Q: What does r2SCAN give for Cu1 Li1 Pt2 (Fm-3m, no. 225)?
A: The density of states within about 0.2 eV of the Fermi energy is 0.648 states/eV per atom, the mean Fermi velocity ⟨vF⟩ is 4.158 10⁵ m/s, the directionally averaged bare plasma frequency is 6.029 eV and the directionally averaged resistivity–mean free path product is 8.424 10⁻¹⁶ Ω m².

Task: estimate the PBEsol result for ordered Ga0.2Al0.8N (R3m, no. 160) (pressure: 2 GPa).
Answer: lowest zone-center optical phonon frequency (negative if imaginary) 108.2 cm-1, Tr(κL)/3 at room temperature 133.1 W/mK, lattice thermal conductivity perpendicular to the c axis at room temperature 169.5 W/mK and direction-averaged lattice contribution to the thermal conductivity at room temperature with every element isotopically pure 137.8 W/mK